DFT results

HSE06 predicts that LiLa2FeO6 [R-3] has a maximum spin magnetic moment on a single atom of 2.597 μB.
PBE+D3(BJ) predicts that Bi3SbTe6 [Pm] (under biaxial strain of +3% in the (001) plane) has a d_max from Bi to its first coordination shell of 3.269 Å and an ε⊥ (normal to the (001) plane) of -3.375 %.
PBE gives Ba2TiNbO6 [P4/mmm] a volume per atom of 13.6 Å³ per atom.
EAM (force field) predicts that Fe4Co3 [R-3m] has an elastic stiffness c44 of 35.24 GPa, a Hill-averaged Poisson ratio of 0.372, an aggregate compressional wave velocity VP of 4.741 km s⁻¹, a speed of sound (shear waves, polycrystal) of 2.138 km s⁻¹ and an elastic-constant Debye temperature TD of 318.7 K.